Simulation summary

Within r2SCAN+rVV10, As on Se's site in wurtzite CdSe in P63mc (remark: this charge state isn't settled) is found to have a local moment on the As atom (charge 0, in its PAW sphere) of 0.22 μB.

As on O's site in tetragonal PbTiO3 in P4mm (on the 1b site with 1 Ti neighbours at a mean 1.76 Å) was studied in r2SCAN meta-GGA (remark: the spin is unsure), where its local moment on the As atom (charge 0, in its PAW sphere) equals 0.29 μB.